Computed values

[PBEsol] B2 HfPt in Pm-3m (remark: doubtful): mean Fermi velocity = 6.483 10⁵ m/s